First-principles data

According to LDA, Mn2SiMoC4 (#156) has a net spin moment of 0.60 Bohr magnetons per atom.
At the LDA level, Cu3Co (#47) shows a net spin moment of 0.35 Bohr magnetons per atom.
At the HSE level, Mg2Sc2MoWO8 (#12) (under uniaxial strain of +1.5% in the [010] direction) (remark: not the ground state) shows a net spin moment of 0.00 Bohr magnetons per atom.
According to HSE, KSmTe2 (#166) has a net spin moment of 1.25 Bohr magnetons per atom.